{"compound": "O7P2V", "space_group": "P21", "method": "PBE+U", "net spin moment [μB/atom]": 0.10}
{"compound": "FeMn2Ni4Pt", "space_group": "Pmm2", "system": "-3% equibiaxial strain in (010)", "method": "r2SCAN", "net spin moment [μB/atom]": 1.61}
{"compound": "F3Fe2O", "space_group": "Cmcm", "system": "+1% equibiaxial strain in (001)", "method": "LDA+U", "remark": "not the ground state", "net spin moment [μB/atom]": 1.50}
{"compound": "CoFe", "space_group": "Fd-3m", "experimental value": "CoFe (CuZn type, Pm-3m): saturation moment per atom = 2.35 μB (0 K, ordered state)", "method": "RPBE", "remark": "doubtful", "net spin moment [μB/atom]": 2.06}
{"compound": "Ag2O4PbTi", "space_group": "P-3m1", "system": "under an applied pressure of 4 GPa", "method": "PBEsol", "net spin moment [μB/atom]": 0.09}
{"compound": "CoCrCuGa", "space_group": "P4mm", "system": "under an applied pressure of 12 GPa", "method": "PBEsol", "net spin moment [μB/atom]": 0.00}
{"compound": "FeWZn2", "space_group": "P4/mmm", "method": "PW91", "net spin moment [μB/atom]": 0.65}
{"compound": "Y2V2O3S3", "space_group": "P-4m2", "method": "PW91", "net spin moment [μB/atom]": 0.38}
{"compound": "BrINi", "space_group": "R3m", "method": "vdW-DF-C09", "net spin moment [μB/atom]": 0.00}
{"compound": "MnS3Y", "space_group": "P63/mmc", "method": "PBE", "net spin moment [μB/atom]": 0.80}
{"compound": "Ruddlesden–Popper O7Sr3V2", "method": "PBE+U", "net spin moment [μB/atom]": 0.00}
{"compound": "CoFe3Pd2", "space_group": "P3m1", "method": "PBEsol", "remark": "doubtful", "net spin moment [μB/atom]": 1.73}